First-principles data

Task: estimate the LAK on r2SCAN geometries result for an O atom (bonded to 2 In and 1 Ga; 3.23 Å from the defect) at an O vacancy holding two H (charge +2; as one H on metal and a hydroxyl; the missing O was bonded to 2 In and 1 Zn; nearest metals In at 2.0 Å, In at 2.3 Å, Zn at 2.7 Å, Ga at 3.4 Å and Ga at 3.6 Å) in amorphous InGaZnO4 (remark: such values missed their lab check; a learned potential made the glass; the structure isn't a minimum in HSE06).
Answer: quadrupole coupling C_Q of ¹⁷O 3.48 MHz